According to rev-vdW-DF2, BaSrCaAs2 in Cmc2_1 (remark: doubtful: it includes the strain energy of another functional's geometry) has a ΔEf of -1.19 eV atom⁻¹.
According to hybrid DFT (HSE06), lithium indium sulfide (LiInS2) in P3m1 has a ΔEf of -0.98 eV atom⁻¹.